Calculated properties

sinoite (Si$_2$N$_2$O), Fe-on-Si substitution ($\mathrm{Fe_{Si}}$), charge +1, spin 3/2, about C1 symmetry, nucleus: N with 2 Si at 1.75 to 1.76 Å and 1 Fe at 1.79 Å, 1.79 Å from the atom with the most spin; PBEsol on HSE06 geometries (remark: the ground state is unsure); ¹⁴N isotropic hyperfine coupling constant: 6.61 MHz; ¹⁴N anisotropic hyperfine constant b (A∥ = a + 2b): -1.87 MHz; ¹⁴N nuclear quadrupole coupling constant: 1.16 MHz; Voronoi atomic spin population ρ: 0.226 electrons
amorphous HfO$_2$ with 6.7 OH/nm², functionalized by O-H* + MoO$_2$Cl$_2$ → O-MoO$_2$Cl* + HCl, H2 adsorbed, 1.19 nm² cell; r²SCAN+rVV10 (remark: one patch of a glass that a learned potential made); adsorption-induced dipole moment per cell, positive if its positive end points away from the surface: 0.01 e Å; zero-point energy correction to the adsorption energy: 0.05 eV; harmonic adsorption entropy at 250 °C and 1 bar: -72 J/(mol K)
amorphous SiO$_2$ with 4.1 OH/nm², GaCl3 adsorbed, 1.45 nm² cell, gas at 10 Pa; transition-state theory on ωB97M-V//r²SCAN+rVV10 (remark: not checked against measurements; one patch of a glass that a learned potential made; the slab has a lower form); log10(equilibrium coverage) of the molecularly adsorbed species at 250 °C, as a fraction of sites and with reactions neglected: -0.9
3C-SiC, Zn-on-Si substitution ($\mathrm{Zn_{Si}}$), in its lowest form at each charge; HSE06 (remark: not checked against measurements); minimum principal component of the elastic dipole tensor for q = 0 (positive = expansive): 4.9 eV; second-largest principal component of the elastic dipole tensor for charge state 0 (positive if the defect expands the lattice): 4.9 eV; maximum eigenvalue of the elastic dipole tensor P$_{ij}$ for q = 0 (positive = expansive): 12.7 eV
ZnO, interstitial Ar ($\mathrm{Ar_{i}}$); r²SCAN with HSE06 band edges (remark: a lower state may be missing; a further charge may be stable); stable dopant charge state q (the only one): 0.00 e
O on As's site with added H near the interface of Al2O3 on As-terminated In0.5Ga0.5As(001), 4.4 Å into the In0.5Ga0.5As from interface 1, the upper As-terminated (001) face of In0.5Ga0.5As against Al2O3; HISS (remark: one site in one model; its depth differs with its charge; not checked against measurements); energy gain upon attaching an isolated hydrogen atom with the electron chemical potential at the VBM of In$_{0.5}$Ga$_{0.5}$As: 3.00 eV
Cu(hfac) adsorbed on Al-terminated θ-CuAl2(001), hfac: hexafluoroacetylacetonate; r²SCAN+rVV10//rev-vdW-DF2 (remark: the same calculation in rev-vdW-DF2 missed its lab check); E$_f$ [Cu(s)/H$_2$O(g)/CH$_4$(g)/HF(g)/H$_2$(g) references]: 7.50 eV
SiH$_3$Cl adsorbed on the Si-terminated (10$\bar{1}$1) surface of hexagonal MoSi$_2$; rev-vdW-DF2 (remark: this method missed its lab check on binding energies); free energy of adsorption with harmonic vibrational contributions at 200 °C and 10 Pa: 0.73 eV; free energy of adsorption with harmonic vibrational contributions at 300 °C and 10 Pa: 0.94 eV; free energy of adsorption with harmonic vibrational contributions at 400 °C and 10 Pa: 1.14 eV
a-InGaZnO (In:Ga:Zn = 5:1:3), O atom (bonded to 3 In and 1 Zn at 2.00 to 2.19 Å), defect-free, quenched sample 1; r2SCAN (remark: such values missed their lab check; a learned potential made the glass); oxygen-17 quadrupolar coupling C_Q: -0.90 MHz; EFG asymmetry parameter η: 0.29
isolated system of one neutral oxygen atom and one neutral cobalt atom, lowest electronic state found, relative to the separate atoms; scalar-relativistic Hartree-Fock (remark: not checked against measurements); interaction energy at a separation of 0.125 Å: 10456.7 eV; interaction energy at a separation of 0.15 Å: 7565.0 eV; interaction energy at a separation of 0.2 Å: 4289.1 eV; interaction energy at a separation of 0.25 Å: 2650.2 eV; interaction energy at a separation of 0.3 Å: 1759.1 eV; interaction energy at a separation of 0.35 Å: 1227.9 eV
isolated system of one neutral tin atom and one neutral hafnium atom, lowest electronic state found, positive if the Hf end is positive; scalar-relativistic r²SCAN; permanent dipole moment (PDM) at R = 0.4 Å: 2.45 D; permanent dipole moment (PDM) at R = 0.45 Å: 1.72 D; permanent dipole moment (PDM) at R = 0.5 Å: 3.76 D; permanent dipole moment (PDM) at R = 0.6 Å: 5.55 D; permanent dipole moment (PDM) at R = 0.7 Å: 4.13 D; permanent dipole moment (PDM) at R = 0.8 Å: 4.73 D
Cu adatom on freestanding perfect graphene, biaxially stretched by 2%, at the transition state for passing through; r²SCAN+rVV10 (remark: the spin state depends on the k-mesh); Hirshfeld spin moment of Cu: 0.09 μ_B; net magnetic moment (spin): 1 μ_B
substitutional Si on the C site near the SiO$_2$/4H-SiC(11$\bar{2}$0) interface, 0.3 Å into the 4H-SiC from interface 2, at a site bonded to 1 O + 3 Si; HSE06 (remark: one site in one model; includes a wider rearrangement of the stack; its depth differs with its charge; this method missed its lab check); effective correlation energy U_eff at charge state +1: 0.13 eV; effective correlation energy U_eff at charge state 0: 2.68 eV; effective correlation energy U_eff at charge state -1: -1.15 eV
parallel bilayer of ZrSe2 on GaSe with its upper layer shifted 1/6 of the cell's long diagonal from AbbA AbC stacking, sites lettered from the bottom, anions in capitals, strained to a common lattice, AbbA BcA is at 1/3; r²SCAN+rVV10 (remark: not checked against measurements); energy difference from the AbbA BcA-stacked bilayer: 47.47 meV per unit cell; vdW gap d$_{vdW}$ (atomic plane to atomic plane): 3.535 Å; ΔV (top vacuum − bottom vacuum): -130.1 mV
a-InGaZnO (In:Ga:Zn = 1:1:4), Zn atom (neighbours O at 1.97, 2.01 and 2.02 Å; H at 1.62 Å; nearest metal Zn at 2.82 Å; 1.62 Å from the defect) at an O vacancy holding two H (charge 0; as two H on metals; the missing O was bonded to 1 In and 3 Zn; nearest metals Zn at 1.9 Å, Zn at 2.1 Å, Zn at 2.3 Å, In at 2.6 Å and Zn at 3.1 Å); HSE06 ΔSCF on r²SCAN geometries (remark: not checked against measurements; a learned potential made the glass); Zn 2p XPS binding energy shift vs. the mean over Zn atoms in the defect-free film: 0.39 eV
Si–Ge bond-breaking step in the wet etching of SiGe (modeled by the Si(GeH$_3$)(OH)$_2$-GeH$_3$ cluster) by aqueous HO$_2$⁻ with retention of the etchant's O–O bond, 3 further explicit waters, etchant at 1 mol/L, associative path; ωB97M-V/C-PCM//B3LYP-D4 (remark: this method missed its lab check; the change with temperature is unreliable; ωB97M-V's barriers for Ge and SiGe are far above those from measured etch rates); log10 of the reaction rate per bond in 1/s from the Eyring equation at 80 °C with 1 M etchant: 8.0
gas-phase dissociative ionization e⁻ + AlCl2(OMe) → AlCl(OMe)⁺ + Cl + 2 e⁻; B2GP-PLYP-D3(BJ)//ωB97X-D3(BJ) (remark: not checked against measurements); thermochemical threshold at 0 K: 12.24 eV
loss of the CH$_3$CH(CH$_2$)CH$_3$ ligand from Al(CH$_3$CH(CH$_2$)CH$_3$)F$_2$* to form AlF$_2$* and CH$_3$CH(CH$_2$)CH$_3$* on the Al-terminated (110) surface of Al$_3$Ta; harmonic transition-state theory on RPBE//rev-vdW-DF2 (remark: an earlier saddle may be higher); log10(k$_1$/s⁻¹), forward step, T = 200 °C: 1.4; log10(k$_1$/s⁻¹), forward step, T = 300 °C: 3.4; log10(k$_1$/s⁻¹), forward step, T = 400 °C: 4.8; log10 of the reverse rate constant in s⁻¹ at 300 °C, per site at unit coverages: 8.5; log10 of the reaction probability per gas-surface collision at 300 °C: -3.9
gas-phase dissociative electron attachment e⁻ + Zn(nBu) → Zn + nBu⁻; ωB97M-V//ωB97X-D3(BJ) (remark: not checked against measurements); thermochemical threshold at 0 K: 0.47 eV
InP, O-on-P substitution ($\mathrm{O_{P}}$), with the pure elements as reservoirs; rev-vdW-DF2 with HSE06 band edges (remark: not checked against measurements); ΔH$_f$ (E$_F$ = E$_{VBM}$ + E$_g$/2): -1.13 eV; most stable charge state with the Fermi level at midgap: 1 e
the aqueous cleavage of the Ge-H bond of Ge(SiH3)2(OH)-H (a cluster model of SiGe) by HF, 3 further explicit waters, etchant at 1 mol/L, associative path; r²SCAN-D4/SMD//B3LYP-D4 (remark: this method missed its lab check; the change with temperature is unreliable; ωB97M-V's barriers for Ge and SiGe are far above those from measured etch rates); log10 of the reaction rate per bond in 1/s from the Eyring equation at 80 °C with 1 M etchant: -4.1
Al (Fm-3m), jump of one solute Pt atom into a neighboring Al vacancy, 2.83 Å jump with fractional vector 0, 0.5, 0.5; RPBE (remark: not checked against measurements); migration barrier: 0.83 eV
rhombohedral AlLaO$_3$, interstitial H ($\mathrm{H_{i}}$), in its lowest form at each charge; r2SCAN (remark: rough, as the host's stress is far from linear; not checked against measurements); d(E$_T$ − E$_V$)/dp, +1/-1 level: 6 meV/GPa; pressure coefficient of the (+1/-1) transition level relative to the conduction band, as depth below the CBM: -12 meV/GPa
gas-phase dissociation Sn(NHMe)(NEtMe) → Sn(NEtMe) + NHMe; r²SCAN-D4//ωB97X-D3(BJ) (remark: not checked against measurements); D_0: 2.71 eV